formula  space group  case  method  result  measured
hexagonal Nb4B2TiSe  #187  -  r²SCAN  ρ_calc 7.059 g/cm³; mean NN distance 2.395 Å; lattice parameter a 3.283 Å; c-axis length 13.11 Å; average Ti-site bond length (12 nearest neighbors) 3.093 Å  -
Ti3NiRh2  P4/mmm  -  r²SCAN  ρ_calc 7.900 g/cm³; mean NN distance 2.636 Å; lattice parameter a 2.985 Å; c-axis length 9.627 Å; average Ni-site bond length (8 nearest neighbors) 2.594 Å  -
hexagonal Cs2Zn2BiP  #187  -  r²SCAN  ρ_calc 5.173 g/cm³; mean NN distance 2.985 Å; lattice parameter a 4.449 Å; c-axis length 11.92 Å; average Bi-site bond length (3 nearest neighbors) 2.568 Å  -
trigonal Nb2W7  #164  -  r²SCAN  ρ_calc 16.65 g/cm³; mean NN distance 2.747 Å; lattice parameter a 4.517 Å; c-axis length 8.311 Å; average Nb-site bond length (14 nearest neighbors) 2.952 Å  -
Cu2SnSb  P-6m2  -  r²SCAN  ρ_calc 8.023 g/cm³; mean NN distance 2.617 Å; lattice parameter a 4.171 Å; c-axis length 5.050 Å; average Cu-site bond length (8 nearest neighbors) 2.670 Å  -
trigonal Zr2NbSe2Te4  #156  -  r2SCAN+D3(BJ)  ρ_calc 6.335 g/cm³; mean NN distance 2.796 Å; lattice parameter a 3.801 Å; average Zr-site bond length (6 nearest neighbors) 2.786 Å  -
trigonal dimolybdenum nitride  #162  -  r²SCAN  ρ_calc 9.350 g/cm³; mean NN distance 2.068 Å; lattice parameter a 5.129 Å; c-axis length 4.815 Å; average Mo-site bond length (3 nearest neighbors) 2.090 Å  Mo2N (cubic, Fm-3m): density 9.46 g/cm³ (298 K)
orthorhombic VMo3B4  #36  Cmc21-ordered, unlike-pair fraction 50%  r²SCAN  ρ_calc 7.912 g/cm³; mean NN distance 2.053 Å; lattice parameter a 6.112 Å; cell length b 8.964 Å; c-axis length 5.854 Å  -